DFT results

At the GGA-PBEsol level, Cd4SiGeO8 (F-43m) shows a bulk modulus B of 162 GPa.

According to MACE-MPA-0 (machine-learned potential), Cd2HgSeTe2 (Cm, #8) has a ΔH_f of -0.42 eV/atom.